Calculated properties

the aqueous cleavage of the Si-N bond of Si(NH2)3-NH2 (a cluster model of silicon nitride) by HF, 6 further explicit waters, etchant at 1 mol/L, associative path by B3LYP-D4/C-PCM (remark: this method missed its lab check; ωB97M-V's Si-N barriers are far below those from measured etch rates) → Gibbs free energy rise ΔG (25 °C, between the two barrier-defining points of ωB97M-V) 34.0 kJ mol⁻¹
Si–O bond-breaking reaction of HF with the gallium silicate cluster Si(OH)₃-OGa(OH)₂(H₂O) in water, 3 additional explicit H₂O, etchant at 1 mol L⁻¹, associative reaction path by B3LYP-D4/C-PCM (remark: this method missed its lab check; the metal has fewer neighbors than in many solids, so may react far more easily than its film; the metal may hold too few waters; forms with a further bridge, which can be much lower, were left out) → Gibbs free energy rise ΔG (25 °C, between the two barrier-defining points of ωB97M-V) 53.6 kJ mol⁻¹